Calculated properties

When Mn14CrCo (space group P4/mmm) (under 16 GPa) is calculated with r2SCAN, the density of states N(E) averaged over approximately E_F ± 0.4 eV is 1.252 states/eV per atom.
When Cu2Cr3TaS8 (space group R-3m) (spins up-up-down) is calculated with LDA, the density of states N(E) averaged over approximately E_F ± 0.4 eV is 0.366 states/eV per atom, the electron spin polarization in an energy window around E_F is 12.53 %, the highest spin moment of any atom is 2.364 Bohr magnetons and the magnetic energy difference ΔE vs. the FM-start calculation is 9.101 meV per Cr atom.
When YLu2Sc3Pd6 (space group Immm) (-0.5% strain applied along the [001] axis) is calculated with HISS, the density of states N(E) averaged over approximately E_F ± 0.4 eV is 0.473 states/eV per atom.
We ran r²SCAN-L on BeAg2SnTe4 (space group Fmm2) and found that its density of states N(E) averaged over approximately E_F ± 0.4 eV is 0.225 states/eV per atom.
When Li9Mg2GeO3 (space group P-3m1) is calculated with r2SCAN, the density of states N(E) averaged over approximately E_F ± 0.4 eV is 0.145 states/eV per atom.
We ran r2SCAN on CoPtNi2Si4 (space group Fmm2) (I4mm atomic arrangement with 100% mixed pairs) and found that its density of states N(E) averaged over approximately E_F ± 0.4 eV is 0.346 states/eV per atom.
When Gd4SnPTe2 (space group P2/m) (P2/m order with 46% unlike pairs) is calculated with PBEsol, the density of states N(E) averaged over approximately E_F ± 0.4 eV is 1.893 states/eV per atom, the electron spin polarization in an energy window around E_F is -82.59 % and the highest spin moment of any atom is 6.940 Bohr magnetons.
When Re4Se3Te5 (space group Cm) is calculated with LDA, the density of states N(E) averaged over approximately E_F ± 0.4 eV is 0.352 states/eV per atom.